Calculated properties

orthorhombic ZrSiO4 [Cmmm] was studied in TASK, where its calculated minimum direct energy gap equals 2.735 eV.

Within r²SCAN, B11 TiAg [P4/nmm] (ε_biax = +1.6% in the (110) plane) is found to have a calculated band gap of 0.00 eV.